{"formula": "RbMn2PPo", "sg": "I4mm", "xc": "r²SCAN", "volume per atom [Å³/atom]": 27.8}
{"formula": "AgAuCs₂F₈", "sg": "Fmmm, No. 69", "xc": "r²SCAN", "enthalpy of formation [eV atom⁻¹]": -1.93}
{"formula": "antifluorite lithium sulfide", "xc": "HSE", "calculated E_gap [eV]": 4.34}
{"formula": "G-phase Co₁₆Ge₇Zr₆", "xc": "r²SCAN", "magnetic moment [Bohr magnetons per atom]": 0.00}
{"formula": "Co₂O₄Tc", "sg": "Imma, No. 74", "xc": "r²SCAN+U", "volume per atom [Å³/atom]": 11.2}
{"formula": "CsCrO3Cl", "sg": "R3m", "xc": "GGA-PBE", "volume per atom [Å³/atom]": 31.1}
{"formula": "Au₄Te₃Tl₃", "sg": "P1̄, No. 2", "xc": "GGA-PBEsol", "enthalpy of formation [eV atom⁻¹]": -0.12}
{"formula": "NiAs-type cobalt monoantimonide", "xc": "the RPA on formation and cohesion (on PBEsol's orbitals)", "atomisation energy per atom within the random phase approximation (RPA) [eV atom⁻¹]": 3.67}